* gas-phase protolysis NiCp2 + PH3 → Ni(PH2)Cp + CpH: PW6B95-D3(BJ)//ωB97X-D3(BJ) (remark: the same calculation in ωB97M-V missed its lab check on transition metals' reaction enthalpies) ΔH of reaction at 298 K 121.4 kJ/mol